Computed values

DFT-r2SCAN predicts that the orthorhombic SmCuIn2 (132) surface (#63) has a surface energy of 0.91 J/m².

DFT-r2SCAN predicts that the orthorhombic La2SbS5 (041) surface (#55) has a surface energy of 0.53 J/m².

DFT-r2SCAN gives the hexagonal Sc3GeN2 (10-10) surface (#194) a surface energy of 1.38 J/m².

r²SCAN+rVV10 gives the (10-11) surface of Ba2BiNbO6 (R-3) a surface energy of 0.81 J/m².

DFT-r2SCAN predicts that the monoclinic Sr2La2Cr3SbO12 (20-3) surface (#12) (remark: may be polar) has a surface energy of 1.36 J/m².

DFT-r2SCAN gives the hexagonal PbTa3S6 (0001) surface (#193) a surface energy of 0.26 J/m².

r²SCAN+rVV10 predicts that the hexagonal YZnSn (10-12) surface (#194) has a surface energy of 1.44 J/m².

DFT-r2SCAN predicts that the hexagonal Hf3N (0001) surface (#182) has a surface energy of 2.42 J/m².

r²SCAN+rVV10 gives the (001) surface of In5As3Se3 (Cm) (remark: may be polar) a surface energy of 0.70 J/m².

DFT-r2SCAN predicts that the orthorhombic Hf3TaN2 (101) surface (#63) has a surface energy of 2.23 J/m².

r²SCAN+rVV10 gives the (01-13) surface of HgSbP (P3m1) (remark: perhaps lowered by a distortion) a surface energy of 0.40 J/m².

DFT-r2SCAN predicts that the cubic In8SbAs7 (331) surface (#216) has a surface energy of 0.68 J/m².

DFT-r2SCAN gives the orthorhombic La2Pt4Ga3 (101) surface (#64) a surface energy of 1.09 J/m².

DFT-r2SCAN gives the tetragonal BaMg2F6 (101) surface (#123) a surface energy of 0.51 J/m².

DFT-r2SCAN predicts that the hexagonal Y5Pt3 (10-10) surface (#193) has a surface energy of 1.18 J/m².

r²SCAN+rVV10 predicts that the tetragonal MgZnSn2As4 (101) surface (#82) has a surface energy of 0.77 J/m².